Task: estimate the PBEsol+DMFT result for Co2Ni3Ag [P4/mmm, #123].
Answer: largest lasting magnetic moment of any d shell in the paramagnetic regime 1.297 μB, largest unscreened (instantaneous) d-shell local moment 1.754 μB and quasiparticle mass renormalization 3.105

Q: What does PBEsol+DMFT give for YRh2Sn [I4/mmm] (+4.5% shear strain between [110] and [001])?
A: The largest lasting magnetic moment of any d shell in the paramagnetic regime is 0.048 μB, the largest unscreened (instantaneous) d-shell local moment is 1.171 μB and the quasiparticle mass renormalization is 1.083.

Task: estimate the PBEsol+DMFT result for Ti3Cu4 [I4/mmm, #139] (biaxially strained by -1% in the (001) plane).
Answer: largest lasting magnetic moment of any d shell in the paramagnetic regime 0.381 μB, largest unscreened (instantaneous) d-shell local moment 1.700 μB and quasiparticle mass renormalization 1.325

Q: What does PBEsol+DMFT give for CaPtFeSi2 [I-4m2]?
A: The largest lasting magnetic moment of any d shell in the paramagnetic regime is 0.329 μB, the largest unscreened (instantaneous) d-shell local moment is 1.732 μB and the quasiparticle mass renormalization is 1.308.

Task: estimate the PBEsol+DMFT result for HfRhPt [Imm2, #44].
Answer: largest lasting magnetic moment of any d shell in the paramagnetic regime 0.100 μB, largest unscreened (instantaneous) d-shell local moment 1.210 μB and quasiparticle mass renormalization 1.073

Q: What does PBEsol+DMFT give for HfZrVNi [P4mm]?
A: The largest lasting magnetic moment of any d shell in the paramagnetic regime is 1.541 μB, the largest unscreened (instantaneous) d-shell local moment is 2.355 μB and the quasiparticle mass renormalization is 2.295.

Q: What does PBEsol+DMFT give for MgYNiCu [F-43m, #216] (in the MgScNiCu lattice)?
A: The largest lasting magnetic moment of any d shell in the paramagnetic regime is 0.062 μB, the largest unscreened (instantaneous) d-shell local moment is 0.949 μB and the quasiparticle mass renormalization is 1.102.

Q: What does PBEsol+DMFT give for CoNiAl2 [P4/mmm]?
A: The largest lasting magnetic moment of any d shell in the paramagnetic regime is 0.336 μB, the largest unscreened (instantaneous) d-shell local moment is 1.345 μB and the quasiparticle mass renormalization is 1.502.

Task: estimate the PBEsol+DMFT result for Hf2ZrVZn2Ga2 [C222].
Answer: largest lasting magnetic moment of any d shell in the paramagnetic regime 0.901 μB, largest unscreened (instantaneous) d-shell local moment 2.099 μB and quasiparticle mass renormalization 1.439

Task: estimate the PBEsol+DMFT result for AuCrS2 [R-3m, #166] (biaxially strained by -2% in the (10-10) plane).
Answer: largest lasting magnetic moment of any d shell in the paramagnetic regime 3.099 μB and largest unscreened (instantaneous) d-shell local moment 3.309 μB

Task: estimate the PBEsol+DMFT result for MoIr3 [Pm-3m, #221].
Answer: largest lasting magnetic moment of any d shell in the paramagnetic regime 0.210 μB, largest unscreened (instantaneous) d-shell local moment 1.775 μB and quasiparticle mass renormalization 1.095

Q: What does PBEsol+DMFT give for Hf2TiSiO8 [I-4m2, #119]?
A: The largest lasting magnetic moment of any d shell in the paramagnetic regime is 0.038 μB and the largest unscreened (instantaneous) d-shell local moment is 1.214 μB.

Task: estimate the PBEsol+DMFT result for TaRhPt [Imm2, #44].
Answer: largest lasting magnetic moment of any d shell in the paramagnetic regime 0.049 μB, largest unscreened (instantaneous) d-shell local moment 1.237 μB and quasiparticle mass renormalization 1.048

Task: estimate the PBEsol+DMFT result for PdAg2 [P-3m1].
Answer: largest lasting magnetic moment of any d shell in the paramagnetic regime 0.010 μB, largest unscreened (instantaneous) d-shell local moment 0.604 μB and quasiparticle mass renormalization 1.027

Task: estimate the PBEsol+DMFT result for rock-salt NbN.
Answer: largest lasting magnetic moment of any d shell in the paramagnetic regime 0.114 μB, largest unscreened (instantaneous) d-shell local moment 1.592 μB and quasiparticle mass renormalization 1.114

Task: estimate the PBEsol+DMFT result for MoV2N [P4/nmm].
Answer: largest lasting magnetic moment of any d shell in the paramagnetic regime 0.221 μB, largest unscreened (instantaneous) d-shell local moment 1.900 μB and quasiparticle mass renormalization 1.269

Task: estimate the PBEsol+DMFT result for Ni3Sn [I4/mmm].
Answer: largest lasting magnetic moment of any d shell in the paramagnetic regime 0.136 μB, largest unscreened (instantaneous) d-shell local moment 0.982 μB and quasiparticle mass renormalization 1.524

Task: estimate the PBEsol+DMFT result for GdPd2In [Fm-3m, #225] (biaxially strained by -1% in the (001) plane).
Answer: largest lasting magnetic moment of any d shell in the paramagnetic regime 0.016 μB, largest unscreened (instantaneous) d-shell local moment 0.733 μB and quasiparticle mass renormalization 1.011

Q: What does PBEsol+DMFT give for L10 MnPd [P4/mmm, #123] (-2.25% axial strain along [110] at fixed cross-section)?
A: The largest lasting magnetic moment of any d shell in the paramagnetic regime is 3.953 μB and the largest unscreened (instantaneous) d-shell local moment is 4.033 μB.

Task: estimate the PBEsol+DMFT result for In2SeMoO8 [Cmmm, #65].
Answer: largest lasting magnetic moment of any d shell in the paramagnetic regime 0.109 μB, largest unscreened (instantaneous) d-shell local moment 1.563 μB and quasiparticle mass renormalization 1.075

Task: estimate the PBEsol+DMFT result for ReNi8 [I4/mmm, #139].
Answer: largest lasting magnetic moment of any d shell in the paramagnetic regime 0.146 μB, largest unscreened (instantaneous) d-shell local moment 1.043 μB and quasiparticle mass renormalization 1.621

Q: What does PBEsol+DMFT give for Rh2IrSb [I4/mmm, #139] (in the Rh2CoSb lattice)?
A: The largest lasting magnetic moment of any d shell in the paramagnetic regime is 0.152 μB, the largest unscreened (instantaneous) d-shell local moment is 1.187 μB and the quasiparticle mass renormalization is 1.147.

Task: estimate the PBEsol+DMFT result for Y2CoNiSe6 [R-3, #148].
Answer: largest lasting magnetic moment of any d shell in the paramagnetic regime 0.333 μB, largest unscreened (instantaneous) d-shell local moment 1.410 μB and quasiparticle mass renormalization 1.458

Q: What does PBEsol+DMFT give for Co3PdMn4 [Im-3m, #229]?
A: The largest lasting magnetic moment of any d shell in the paramagnetic regime is 3.547 μB and the largest unscreened (instantaneous) d-shell local moment is 3.702 μB.

Task: estimate the PBEsol+DMFT result for NbVAu8 [Cmmm, #65].
Answer: largest lasting magnetic moment of any d shell in the paramagnetic regime 1.142 μB, largest unscreened (instantaneous) d-shell local moment 2.229 μB and quasiparticle mass renormalization 1.594

Task: estimate the PBEsol+DMFT result for W2IrRu [P4/mmm, #123].
Answer: largest lasting magnetic moment of any d shell in the paramagnetic regime 0.107 μB, largest unscreened (instantaneous) d-shell local moment 1.532 μB and quasiparticle mass renormalization 1.053

Task: estimate the PBEsol+DMFT result for Ti2MoZr6N3 [C2/m] (-3% uniaxial strain along [010]).
Answer: largest lasting magnetic moment of any d shell in the paramagnetic regime 0.235 μB, largest unscreened (instantaneous) d-shell local moment 1.804 μB and quasiparticle mass renormalization 1.089

Q: What does PBEsol+DMFT give for HfZr2Ti3Al6 [C2/m, #12]?
A: The largest lasting magnetic moment of any d shell in the paramagnetic regime is 0.317 μB, the largest unscreened (instantaneous) d-shell local moment is 1.649 μB and the quasiparticle mass renormalization is 1.201.

Q: What does PBEsol+DMFT give for Fe5W3 [R32]?
A: The largest lasting magnetic moment of any d shell in the paramagnetic regime is 0.912 μB, the largest unscreened (instantaneous) d-shell local moment is 2.002 μB and the quasiparticle mass renormalization is 1.985.

Task: estimate the PBEsol+DMFT result for Sr2Cr3As2O2 [I-4m2, #119] (pressurized to 12 GPa).
Answer: largest lasting magnetic moment of any d shell in the paramagnetic regime 3.348 μB and largest unscreened (instantaneous) d-shell local moment 3.553 μB

Task: estimate the PBEsol+DMFT result for TiSi3C4 [P-4m2].
Answer: largest lasting magnetic moment of any d shell in the paramagnetic regime 0.037 μB and largest unscreened (instantaneous) d-shell local moment 1.440 μB

Q: What does PBEsol+DMFT give for NiSb2 [Fm-3m, #225] (in the PtSb2 lattice)?
A: The largest lasting magnetic moment of any d shell in the paramagnetic regime is 0.065 μB, the largest unscreened (instantaneous) d-shell local moment is 0.981 μB and the quasiparticle mass renormalization is 1.233.